First-principles data

formula & symmetry & method & remark & result \\
\hline
orthorhombic Ti2WGe2Si4 & C222, #21 & DFT (r2SCAN) & - & electron-phonon mass enhancement parameter λ 0.264; electron mean free path at 300 K 12.93 nm \\
TaRuIrCu & Pmmm & LAK & - & density of states within about 0.2 eV of the Fermi energy 0.908 states/eV per atom; average Fermi velocity 2.679 10⁵ m/s \\
LaYMn2Os2P4 & C222 & hybrid DFT (HSE06) & without LO-TO splitting & highest phonon wavenumber at q = 0 (without LO–TO splitting) 488 cm-1 \\
orthorhombic Sc3Sb2Se & Immm, #71 & r²SCAN+SOC & - & calculated electronic band gap 0.0 eV \\